Computed values

Crystal & Case & Functional & Remark & Result \\
\hline
amorphous In-Zn mixed oxide with a molar In-to-Zn ratio of 1:2 & Zn atom (bonded to 4 O; 3.31 Å from the defect) at interstitial H (charge -1; as H on metal; nearest metals Zn at 1.6 Å, In at 1.8 Å, Zn at 2.3 Å, Zn at 3.3 Å and In at 3.4 Å) & HSE06 on r²SCAN geometries & such values missed their lab check; a learned potential made the glass; usually not the lowest form at this charge & ⁶⁷Zn C_Q 17.4 MHz \\
amorphous In-Zn mixed oxide with a molar In-to-Zn ratio of 1:5 & Zn atom (bonded to 4 O at 1.96 to 1.99 Å), defect-free, quenched sample 5 & LAK on r²SCAN geometries & such values missed their lab check; a learned potential made the glass & ⁶⁷Zn C_Q 26.0 MHz \\
amorphous Ga-Zn mixed oxide with a molar Ga-to-Zn ratio of 1:5 & Zn atom (bonded to 4 O at 1.95 to 1.98 Å), defect-free, quenched sample 4 & LAK on r²SCAN geometries & such values missed their lab check; a learned potential made the glass & ⁶⁷Zn C_Q 14.6 MHz \\
amorphous Ga-Zn oxide (Ga:Zn = 1:1) & Zn atom (bonded to 4 O; to 5 O without the defect; 2.75 Å from the defect) at an O vacancy (charge +2; the missing O was bonded to 1 Ga and 3 Zn; nearest metals Ga at 2.1 Å, Zn at 2.7 Å, Zn at 2.8 Å, Zn at 2.9 Å and Ga at 3.2 Å) & HSE06 on r²SCAN geometries & such values missed their lab check; a learned potential made the glass; includes a lasting rearrangement of the glass & ⁶⁷Zn C_Q 15.5 MHz \\
low-density non-crystalline InGaZnO$_{4}$ (mass density 5.24 g/cm³) & Zn atom (bonded to 4 O; 2.74 Å from the defect) at interstitial H (charge +1; as a hydroxyl; nearest metals Zn at 2.4 Å, Zn at 2.4 Å, Zn at 2.7 Å, In at 2.8 Å and Ga at 2.9 Å) & r2SCAN meta-GGA & such values missed their lab check; a learned potential made the glass; includes a lasting rearrangement of the glass & ⁶⁷Zn C_Q -22.3 MHz; quadrupolar asymmetry 0.66 \\
amorphous indium gallium zinc oxide with an atomic ratio of In:Ga:Zn = 1:3:6 & Zn atom (bonded to 4 O; 2.34 Å from the defect) at interstitial H (charge +1; as a hydroxyl; nearest metals Ga at 2.2 Å, Zn at 2.3 Å, Zn at 2.3 Å, Zn at 2.7 Å and Zn at 2.8 Å) & HSE06 on r²SCAN geometries & such values missed their lab check; a learned potential made the glass; includes a lasting rearrangement of the glass & ⁶⁷Zn C_Q -16.0 MHz \\